DFT results

YNi4Sb2 [P42/mnm]
functional: PBEsol+DMFT
calculated bandgap: 0.00 eV

monoclinic CaTa2O6 (010) surface [No. 12], 5.7 Å thick film
functional: HSE06
calculated bandgap: 5.42 eV
expt.: bulk CaTa2O6 (phase not stated): band gap = 4.0 eV

TiNiSi-type TiPtGe (001) surface, 15.0 Å thick film
functional: HSE06
calculated bandgap: 0.00 eV

monoclinic RbHgF2Br (110) surface [No. 11], 3.9 Å thick film
functional: HISS
calculated bandgap: 5.15 eV